Computed values

crystal & symmetry & case & method & result \\
\hline
Na$_3$PTe$_4$ & Pmn2$_1$, No. 31 & - & PBEsol+D3(BJ) & effective mass of electrons 0.82 m_e \\
V$_6$Ni$_3$Pt & Amm2, No. 38 & under 8 GPa & r2SCAN & near-Fermi-level density of states (DOS, window half-width ≈ 0.2 eV) 0.892 states/eV per atom \\